Computed values

Compound  System  Functional  Remark  E(pre-reaction complex) − E(surface) − E(gas-phase reactant) [eV]  E(separated products) − E(separated reactants) [eV]  Overall reaction energy at the most favourable site found (isolated reactants → isolated products) [eV]  Reaction energy ΔE from non-interacting reactants to adsorbed products, desorption not included [eV]  Desorption energy of the gas-phase product [eV]
hydroxylated α-cristobalite SiO₂(101) (single silanols, 4.9 OH/nm²)  reaction O-Si(SiCl3)Cl2* + glycol → O-Si(SiCl3)Cl(OCH2CH2OH)* + HCl (co-reactant's ligand exchange; following O-H* + Si2Cl6 → O-Si(SiCl3)Cl2* + HCl; the grafted Si is bonded to one O of the surface; SiCl3 = trichlorosilyl), cell area 1.63 nm²  rev-vdW-DF2//r2SCAN+rVV10  not checked against measurements  -1.02  -0.36  -0.66  -0.84  0.49